Calculated properties

formula	symmetry	system	functional	work function [eV]
NiAu	P4/nmm, No. 129	(1 0 1) slab, 10.4 Å film	DFT-PBEsol	5.02